Calculated properties

Q: What does DFT-r2SCAN give for S_N (site 4 of 7) in monoclinic Sc4Al3N7 in Cm (1 of 21 replaced) (remark: doubtful)?
A: The substitutional energy is 2.4 eV.

Q: What does DFT-r2SCAN give for In_Ga in monoclinic La5Ga2 in C2/c (1 of 8 replaced)?
A: The substitutional energy is 0.0 eV.